| formula | symmetry | system | theory | remark | result |
|---|---|---|---|---|---|
| Ag3CuAl2 | - | film with its surfaces parallel to the (110) planes, about 9 Å thick (on the ordered crystal's own axes), with Au for the outermost Ag | HISS | doubtful | density of states within about 0.2 eV of the Fermi level 0.222 states/eV per atom |
| ordered Sc0.6Ga0.4N | - | film with its surfaces parallel to the (001) planes, about 8 Å thick ({110} on the underlying cubic axes), with Sb for the outermost N | MVS | - | density of states within about 0.2 eV of the Fermi level 0.468 states/eV per atom |
| tetragonal Ti3Ru2Pt(101) slab | P4/mmm, No. 123 | 8.8 Å film | r²SCAN+rVV10+SOC | - | density of states within about 0.2 eV of the Fermi level 0.665 states/eV per atom |
| CoGaGe | - | film with its surfaces parallel to the (110) planes, about 10 Å thick (on the ordered crystal's own axes) | MS1 | - | density of states within about 0.2 eV of the Fermi level 0.610 states/eV per atom |
| cubic MgPd2Cu(110) slab | Fm-3m, No. 225 | 10.7 Å film | r²SCAN+SOC | doubtful | density of states within about 0.2 eV of the Fermi level 0.253 states/eV per atom |
| tetragonal Ti4RhCo(101) slab | P4/mmm, No. 123 | 11.4 Å film | r2SCAN meta-GGA | - | density of states within about 0.2 eV of the Fermi level 0.760 states/eV per atom; spin polarisation near the Fermi level 1.44 %; largest spin moment on one atom 1.269 μB |
| tetragonal Rh2PdSn(100) slab | I4/mmm, No. 139 | 8.1 Å film | r2SCAN meta-GGA | - | density of states within about 0.2 eV of the Fermi level 1.137 states/eV per atom |
| LaNiO3 | C2/c | (010) surface, 8.2 Å film | r2SCAN meta-GGA | - | density of states within about 0.2 eV of the Fermi level 0.186 states/eV per atom; spin polarisation near the Fermi level 56.74 %; largest spin moment on one atom 1.040 μB |
| tetragonal ScZr8 | I4/mmm, No. 139 | - | DFT (PBEsol) | - | density of states within about 0.2 eV of the Fermi level 1.481 states/eV per atom; shear modulus (Hill average) 27.30 GPa; Young's modulus (Hill average) 74.40 GPa; elastic constant C11 135.5 GPa; elastic constant C12 53.57 GPa; elastic constant C13 81.53 GPa |
| monoclinic Ta2Te3 | P2_1/m, No. 11 | freestanding sheet, 2 layers | r²SCAN+D3(BJ)+SOC | - | density of states within about 0.2 eV of the Fermi level 0.303 states/eV per atom |
| orthorhombic La3PdGe3 | Imm2, No. 44 | - | HSE06 hybrid DFT | - | density of states within about 0.2 eV of the Fermi level 0.609 states/eV per atom |
| cubic HgTl | Pm-3m, No. 221 | - | optB86b-vdW | - | density of states within about 0.2 eV of the Fermi level 0.523 states/eV per atom; mean Fermi velocity 10.98 10⁵ m/s |
| Hf2CrIn | P4/mmm | (110) surface, 9.2 Å film | HSE06 hybrid DFT | - | density of states within about 0.2 eV of the Fermi level 0.950 states/eV per atom |
| trigonal Mg2In7 | P-31m, No. 162 | - | r2SCAN meta-GGA | doubtful: the k-mesh, or the interpolation on it, may be too coarse | density of states within about 0.2 eV of the Fermi level 0.264 states/eV per atom |
| Ta2Nb5 | - | film with its surfaces parallel to the (0001) planes, about 13 Å thick ({111} on the underlying cubic axes), with Mo for the outermost Ta | DFT-LDA | - | density of states within about 0.2 eV of the Fermi level 1.153 states/eV per atom |
| Pd8Au3 | C2/m | (100) surface, 8.5 Å film | HSE06 hybrid DFT | - | density of states within about 0.2 eV of the Fermi level 0.689 states/eV per atom |